We ran LAK on substitutional C_O in an a-HfO$_2$/a-SiO$_2$ stack between TiN(001) electrodes with an O excess of 1.7 nm⁻² (in the electrode's outer plane at interface 2 (with the amorphous SiO2), at a site bonded to 1 Si + 1 Ti, 8.6×10¹³ per cm²) (remark: one site in one model; the defect moves or rebonds away from this site) and found that its net Bader charge of the C atom is -0.98 e.
We ran harmonic transition-state theory on optB88-vdW//rev-vdW-DF2 on the reaction SiIOCH3* → CH3O* + SiI* on Si-terminated ZrSi2(021) (axes c < a < b) (remark: the same calculation in rev-vdW-DF2 missed its lab check on barriers) and found that its lg(k$_{fwd}$/s⁻¹) at 200 °C is 5.9, its lg(k$_{fwd}$/s⁻¹) at 300 °C is 7.0, its lg(k$_{fwd}$/s⁻¹) at 400 °C is 7.7 and its base-10 logarithm of the per-site reverse rate constant in s⁻¹ at 300 °C and unit coverages is 1.1.
We ran rev-vdW-DF2 on an ordered monolayer of the alcohol C4H10O (R-OH → RO* + H*, R = butyl, H* on a surface anion) on clean MgO(100) surface (3.79 molecules/nm², 1 per cell) (remark: this kind of calculation missed its lab check; protons moved, so the layer isn't quite the equation's product) and found that its adlayer thickness from the outermost atom of the uncoated surface to that of the adsorbates, disregarding hydrogen is 4.9 angstrom.
When Sn diffusion along the coincidence interface of Cu(111) with bcc Ta(110) (14:10 coincidence cell, rotation angle 10.2°, Ta strained by 3.1% and -2.7%) is calculated with r²SCAN (remark: this method missed its lab check; an idealized interface; may depend on the cell's width), the total activation energy for diffusion along [-101] is 1.64 eV, the total activation energy for diffusion along [1-21] is 1.64 eV, the change in diffusion activation energy from bulk to boundary (direction of lowest activation energy) is -0.04 eV and the ΔQ + E$_{seg}$ for the direction of lowest activation energy, with ΔQ = Q$_{gb}$ − Q$_{bulk}$ is -0.52 eV.
When single Nb atom on free-standing monolayer 1H-MoTe$_2$ with one Te of the top layer substituted by O (saddle-point geometry for through-sheet diffusion) is calculated with r2SCAN+rVV10 (remark: the top is a crossing of two electronic states), the z (mid-plane of the sheet = 0) is -2.73 angstrom, the net atomic charge of Nb from Bader analysis is 0.85 e, the nearest-neighbor Nb–Te distance is 2.58 angstrom, the nearest-neighbor Nb–Mo distance is 3.21 angstrom and the sheet deformation energy is 1.57 eV.
When ruthenium-site potassium in RuSi [Pm-3m] (chemical potentials bounded by the elemental phases or spontaneous vacancy formation, competing compounds not considered) is calculated with RPBE on r2SCAN geometries (remark: not checked against measurements; may not be converged with the cell's size), the dissolution energy of K from bulk K (Ru-rich) is 6.90 eV and the dissolution energy of K from bulk K (Si-rich) is 6.43 eV.
We ran GGA-PBEsol on polar orthorhombic (Pca21) HfO2 with Y on 3.12% of the cation sites and V on 3.12% of the cation sites (stress-free, one quasi-random Hf30YVO64 cell, uniform polarization reversal with oxygen crossing the cation planes, through Pbcm) (remark: not checked against measurements) and found that its energy barrier to polarisation reversal, ΔE$_b$ is 155.2 meV per formula unit, its E$_{reversed}$ − E$_{initial}$ (dopants fixed in place) is -0.8 meV per formula unit and its P$_s$ = ΔP/2 along the c axis is 71.2 μC/cm².
We ran HSE06 on r2SCAN geometries on an O atom (bonded to 3 Ga; 3.07 Å from the defect) at an O vacancy holding one H (charge -1; as H on metal; the missing O was bonded to 3 Ga; nearest metals Ga at 1.6 Å, Ga at 1.8 Å, Ga at 2.5 Å, Ga at 3.4 Å and Ga at 3.6 Å) in amorphous In-Ga-O with In:Ga = 1:5 (remark: such values missed their lab check; a learned potential made the glass; metals trap two of the electrons, and in HSE06 such forms are almost never as stable as charge +1) and found that its NQCC C_Q for ¹⁷O is 5.22 MHz.
We ran r2SCAN+rVV10 on the reaction Si-N + H2 → Si-H + H-N of one molecule with one Si-N bond in glassy Si$_4$O$_5$N$_2$ (single representative site, d(Si–N) = 1.74 Å, attacked Si coordination: 2 O + 2 N, leaving N coordination: 3 Si, ∠Si–N–Si = 115° and 126° to the breaking bond) (remark: a learned potential made the glass; the highest of 3 saddles; rough, as the saddle's unstable mode wasn't resolved) and found that its ZPE correction to the barrier measured from the separated reactants (free gas and empty glass) is 0.23 eV.
When monolayer boron phosphide on a polar monolayer of α-In2Se3-type Ga2S3 (2×2 on √3×√3 cells, rotated by 30°, the polar layer strained to fit, the polar layer's dipole away from boron phosphide, which lies on its sixfold side) is calculated with rev-vdW-DF2 with spin-orbit coupling (remark: not checked against measurements; rough, as the gap is nearly or fully closed), the VBM w.r.t. upper vacuum, at K (folded supercell zone) is -5.354 eV, the contribution of layer 1 from the bottom to the valence band maximum is 11 %, the contribution of layer 2 from the bottom to the valence band maximum is 89 %, the vacuum-aligned CBM (top-surface vacuum, supercell Γ) is -5.335 eV, the projected weight of the lowest-energy conduction band state on layer 1 from the bottom is 100 % and the projected weight of the lowest-energy conduction band state on layer 2 from the bottom is 0.00 %.
We ran RPBE//rev-vdW-DF2 on CH3 adsorbed on Al-terminated θ-CuAl2(001) precovered with 3.8 (Cp) per nm² (1.83 nm² surface supercell) (remark: the same calculation in rev-vdW-DF2 missed its lab check on clean surfaces; the surface itself rearranges; the search may have missed a lower arrangement of the layer) and found that its adsorbate binding energy (negative = attractive) is -1.22 eV.
We ran G0W0@ωB97X-D3(BJ)//ωB97X-D3(BJ) on gaseous MeSH (name: methanethiol) and found that its binding energy of occupied level 1 counted down from the HOMO, degenerate levels counted once is 9.5 eV, its binding energy of occupied level 2 counted down from the HOMO, degenerate levels counted once is 12.2 eV, its binding energy of occupied level 3 counted down from the HOMO, degenerate levels counted once is 13.9 eV, its binding energy of occupied level 4 counted down from the HOMO, degenerate levels counted once is 15.3 eV and its binding energy of occupied level 5 counted down from the HOMO, degenerate levels counted once is 15.7 eV.
When Nb on Al's site in α-Al2O3 [R-3c] (charge 0, spin 1, about C3 symmetry, nucleus: Al with 6 O at 1.82 to 1.99 Å, 3.24 Å from the atom with the most spin, mean of 3 alike) is calculated with HSE, the aluminum-27 nuclear quadrupole coupling eQV_zz/h is -3.52 MHz, the EFG asymmetry (V$_{xx}$ − V$_{yy}$)/V$_{zz}$ is 0.87, the N↑ − N↓ in the atom's Voronoi cell is 0.005 electrons, the PAW-sphere s spin population of the atom is 0.002 electrons, the PAW-sphere p spin population of the atom is 0.001 electrons and the d-orbital spin population in the atom's PAW sphere is 0.001 electrons.
When tin-site bismuth in rutile SnO$_2$ [P4$_2$/mnm] (spin-polarized, total moment 1 μB at charge state 0 and 0 μB at charge state -1) is calculated with HSE (remark: such values missed their lab check), the emission FWHM at 0 K for hole capture in charge state -1 is 0.51 eV.
When yttrium-site cobalt in C-type Y$_2$O$_3$ (Y site type: 6 × O at mean 2.28 Å, spin polarization 5 μB at q = +3 and 6 μB at q = +2) is calculated with DD-r2SCAN (remark: the same atoms are lower as another defect; may be a broken-symmetry spin state; the spin is unsure; a lower electronic state was found; the host also self-traps holes; such barriers missed their lab check, and real ones can be far lower), the classical hole-capture energy barrier from the crossing of the configuration-coordinate curves, initial charge +2 is 0.02 eV and the Marcus hole-capture barrier, q = +2 is 0.02 eV.
When an O atom (bonded to 3 In and 1 Zn; 3.31 Å from the defect) at an O vacancy holding one H (charge -1; as H on metal; the missing O was bonded to 1 Ga and 3 Zn; nearest metals Zn at 1.7 Å, Ga at 2.1 Å, Zn at 2.5 Å, Zn at 2.8 Å and In at 2.8 Å) in amorphous In-Ga-Zn oxide (In:Ga:Zn = 2:1:2) is calculated with r²SCAN (remark: not checked against measurements; a learned potential made the glass; it may ionize in a larger cell; metals trap two of the electrons, and in HSE06 such forms are almost never as stable as charge +1; without the cell's charged background, about 0.2 eV higher per unit of positive charge; with the core hole its sign may differ), the O 1s binding energy shift in the initial-state approximation, relative to the O mean in the pristine film is 0.28 eV and the O 1s binding energy shift in the initial-state approximation, relative to the same atom without the defect is -0.19 eV.
When Al(CH3CH(CH2)CH3) adsorbed on Al-terminated Ni2Al3(10-11) is calculated with optB88-vdW//rev-vdW-DF2 (remark: the same calculation in rev-vdW-DF2 missed its lab check), the formation energy w.r.t. Al(s) + CH$_4$(g) + H$_2$(g) is 1.54 eV.
When the etch step (*C)3SiF + F(g) → (*C)2SiF2 + *C• (F• breaking the Si-C back bond, from the Si side) on 4H-SiC(0001), with one F on each top Si atom (0.98 nm² cell) is calculated with RPBE//r2SCAN+rVV10 (remark: r2SCAN+rVV10 missed its lab check on barriers; on the hexagonally stacked one of this polytype's two terraces; semilocal DFT tends to lower or remove radicals' barriers), the forward activation barrier starting from the adsorbed reactant is 0.64 eV, the relative energy of the transition state, with the separated reactants as zero is 0.64 eV and the reverse activation energy is 1.42 eV.
We ran ωB97M-V/SMD//B3LYP-D4 on the aqueous cleavage of the Si-O bond of Si(OSiH3)3-OH (a cluster model of SiO2) by H2F3⁻ (3 further explicit waters, etchant at 1 mol/L, associative path) (remark: this method missed its lab check) and found that its G(reactant complex) − G(separated reactants) at 25 °C is 25.2 kJ mol⁻¹.
When an interstitial metal atom, Mo, in a-SiN:H with hydrogen concentration of 20 at.% (energetically preferred site of each cell, arithmetic mean over cells) is calculated with r²SCAN (remark: not checked against measurements; the glass is a bond-switching model; the guest binds to a flaw of the glass in some cells), the (+/3+) CTL above the VBM is 0.47 eV.
When the Pt(111)/wz-Al$_{0.67}$Sc$_{0.33}$N(0001)/Pt(111) heterostructure under short-circuit conditions (8 cation planes thick, ordered alloy with zigzag chains of the rarer cation, fcc Pt strained to fit the film, abrupt single-domain model, with Ta in place of the metal of the electrode's first plane at its top interface) is calculated with LDA on r2SCAN+rVV10 geometries (remark: not checked against measurements; an electrode reconstructed), the difference in average electron barrier height of the two interfaces (polarization up minus down) is 0.26 eV and the ΔE (P$_{up}$ state minus P$_{down}$ state) is 2.46 J/m^2.
When the etch step (*Si)2(*SiH)SiF + HF(g) + HF(g) → (*Si)(*SiH)SiF2 + *SiH + HF(g) (HF breaking the Si-Si back bond, with a second HF as the proton's relay) on (2×1) Si(100) with H on every dimer atom, one each (surface unit cell of 1.18 nm²) is calculated with r2SCAN+rVV10 (remark: the relay never takes the proton), the zero-point energy contribution to the activation energy from the adsorbed state is -0.15 eV and the zero-point contribution to the energy of the transition state above the separated reactants is 0.00 eV.
We ran DLPNO-CCSD(T)/CBS//B3LYP-D4 plus ωB97M-V/SMD solvation on the attack of H$_3$PO$_4$(aq) that breaks the Si–N bond of Si(NH$_2$)$_2$(OH)-NHSiH$_3$ (a cluster representing silicon nitride) (explicit solvation by 3 further H2O, 1 mol dm⁻³ etchant, associative mechanism as an alternative to the lowest route found) (remark: this method missed its lab check; ωB97M-V's Si-N barriers are far below those from measured etch rates) and found that its Gibbs free energy barrier at 25 °C (largest rise from the reactants or any preceding minimum) is 61.5 kJ mol⁻¹.
We ran LAK on r2SCAN geometries on a Ga atom (bonded to 4 O; 2.83 Å from the defect) at an O vacancy (charge 0; the missing O was bonded to 2 Ga and 1 Zn; nearest metals Zn at 1.6 Å, Ga at 1.7 Å, Ga at 2.3 Å, Ga at 2.8 Å and Zn at 3.7 Å) in amorphous In-Ga-Zn oxide (In:Ga:Zn = 1:2:1) (remark: such values missed their lab check; a learned potential made the glass; the sign means little, as η is near 1) and found that its ⁷¹Ga quadrupolar coupling constant C_Q is 21.1 MHz.